## hydroxylated α-Al2O3(0001) (15.3 bridging OH per nm²) with adsorbed SiH4, coverage 0.73 per nm², intact
RPBE-D3//r²SCAN+rVV10 results
remark: not checked against measurements
adsorption energy E_ads (negative = exothermic): -0.33 eV

## MgCp2 adsorbed on Si(100)-(2×1), with one H on each dimer atom, coverage 0.85 per nm², intact
rev-vdW-DF2//r²SCAN+rVV10 results
remark: not checked against measurements
adsorption energy E_ads (negative = exothermic): -0.47 eV

## atomic O adsorbed on dried amorphous SiO2, with strained, exposed Si and 1.4 free OH per nm², coverage 0.69 per nm²
ωB97M-V//r²SCAN+rVV10 results
remark: the same calculation in r2SCAN+rVV10 missed its lab check; one small patch, and a learned potential made the glass; the surface is metastable, as it has a lower form; a bond of the surface opens
adsorption energy E_ads (negative = exothermic): -2.36 eV
adsorption energy E_ads, with ½ E(O2) as the adsorbate reference: 0.32 eV

## N2 on the (001) face of fluorinated monoclinic HfO2 with 7.6 bridging F/nm², coverage 0.95 per nm², intact
ωB97M-V//r²SCAN+rVV10 results
remark: not checked against measurements; one of several forms of this termination; the surface is metastable, as it has a lower form
adsorption energy E_ads (negative = exothermic): -0.39 eV

## Ti(CH3)2Cp2 adsorbed on Si-terminated C49-TiSi2(021) (axes a < c < b)
optB88-vdW//rev-vdW-DF2 results
remark: the same calculation in rev-vdW-DF2 missed its lab check
E_ads (negative if bound): -1.31 eV
ΔE_f (vs. Ti(s), CH4(g), H2(g)): 9.97 eV

## atomic H adsorbed on AlN(0001), with three F for every four top Al atoms, coverage 1.00 per nm²
HSE06-D3//r²SCAN+rVV10 results
remark: not checked against measurements; the slab has an unscreened polarization field; a bond of the surface opens
adsorption energy E_ads (negative = exothermic): -0.68 eV
adsorption energy E_ads, with ½ E(H2) as the adsorbate reference: 1.58 eV

## cyclo[CH(SiI3)CHCHCHCH] adsorbate on CsCl-type RuSi(110), Ru/Si-terminated
rev-vdW-DF2 results
remark: this method missed its lab check
E_ads (negative if bound): -1.60 eV
formation energy relative to HI(g), SiH4(g), CH4(g) and H2(g): 2.21 eV

## AlEt3 adsorbed on Ru(0001), with a quarter layer of O in hcp hollows (2×2), coverage 0.99 per nm², intact
vdW-DF2 results
remark: not checked against measurements; counts from the monomer, though the vapour can be largely dimers
adsorption energy E_ads (negative = exothermic): -1.74 eV

## adsorbed TiF4 on bare Rh(111), coverage 1.01 per nm², intact
rev-vdW-DF2 results
remark: the same calculation in r2SCAN+rVV10 missed its lab check
adsorption energy E_ads (negative = exothermic): -0.36 eV

## Sc(Me-amd)Cp2 adsorbed on Al/Sc-terminated Al3Sc(111), Me-amd: N,N'-dimethylacetamidinate
rev-vdW-DF2 results
remark: this method missed its lab check
E_ads (negative if bound): -1.25 eV
reaction energy to form it from solid scandium and gaseous CH4, NH3 and H2: 11.18 eV

## H2 adsorbed on Al-terminated Al3Ta(110)
RPBE//rev-vdW-DF2 results
remark: the same calculation in rev-vdW-DF2 missed its lab check
E_ads (negative if bound): 0.01 eV

## AlMeCl2 adsorbed on bare Cu(111), coverage 1.14 per nm², intact
r²SCAN+rVV10 results
remark: this method missed its lab check; counts from the monomer, though the vapour can be largely dimers
adsorption energy E_ads (negative = exothermic): -1.54 eV

## NiCp2 adsorbed on bare Ge(100), with buckled dimers (p(2×2)), coverage 0.78 per nm², intact
rev-vdW-DF2//r²SCAN+rVV10 results
remark: the same calculation in r2SCAN+rVV10 missed its lab check; partly dissociated, with a bond stretched by over 18%
adsorption energy E_ads (negative = exothermic): -2.02 eV

## SiH4/Mo5Si3(110) (Si-terminated)
RPBE//rev-vdW-DF2 results
remark: the same calculation in rev-vdW-DF2 missed its lab check; some starts fell apart, so it may be short-lived
E_ads (negative if bound): -0.52 eV

## ClF3/fluorinated m-ZrO2(-111) (18.0 F nm⁻²), coverage 0.75 per nm², intact
RPBE-D3//r²SCAN+rVV10 results
remark: not checked against measurements; partly dissociated, with a bond stretched by over 18%; the surface is metastable, as it has a lower form; a bond of the surface opens
adsorption energy E_ads (negative = exothermic): -0.36 eV

## C2H2 adsorbed on the Mo (110) facet
r²SCAN+rVV10//rev-vdW-DF2 results
remark: the same calculation in rev-vdW-DF2 missed its lab check
E_ads (negative if bound): -4.46 eV
formation energy relative to CH4(g) and H2(g): 0.44 eV

## SiPh(OMe)3 adsorbed on TiN(111), with a full layer of O in the places of the next N, and H on one O in three, coverage 0.62 per nm², intact
r²SCAN+rVV10 results
remark: not checked against measurements; an idealized termination
adsorption energy E_ads (negative = exothermic): -1.41 eV

## PH3 adsorbed on fluorinated bixbyite In2O3(111), with 3.4 bridging F per nm², coverage 0.56 per nm², intact
ωB97M-V//r²SCAN+rVV10 results
remark: not checked against measurements
adsorption energy E_ads (negative = exothermic): -0.80 eV

## benzotriazole adsorbed on bare monoclinic WO3(001), coverage 0.92 per nm², intact
RPBE-D3//r²SCAN+rVV10 results
adsorption energy E_ads (negative = exothermic): -1.06 eV

## SiH2(NEt2)2 adsorbed on amorphous Si3N4 with 4.3 NH2 and 4.3 NH per nm², coverage 0.43 per nm², intact
r²SCAN+rVV10 results
remark: not checked against measurements; one small patch, and a learned potential made the glass; the surface is metastable, as it has a lower form
adsorption energy E_ads (negative = exothermic): -0.90 eV

## CO on clean anatase TiO2(101), coverage 0.86 per nm², intact
rev-vdW-DF2//r²SCAN+rVV10 results
adsorption energy E_ads (negative = exothermic): -0.43 eV

## Zn(C2H5)2 adsorbed on Ir(111) already carrying 15.5 Zn adatoms per square nanometre, 1.03 nm² cell
optB88-vdW//rev-vdW-DF2 results
remark: the same calculation in rev-vdW-DF2 missed its lab check on clean surfaces
E_ads (negative if bound): -0.57 eV

## Al(CH3)3 on the Al/Ni-terminated (110) facet of NiAl after preadsorption of 1.8 Cp rings per nm², 1.64 nm² cell
RPBE//rev-vdW-DF2 results
remark: the same calculation in rev-vdW-DF2 missed its lab check on clean surfaces
E_ads (negative if bound): -0.10 eV

## C5H5N adsorbed on clean Al(111), coverage 0.91 per nm², intact
vdW-DF2 results
remark: the same calculation in r2SCAN+rVV10 missed its lab check
adsorption energy E_ads (negative = exothermic): -0.66 eV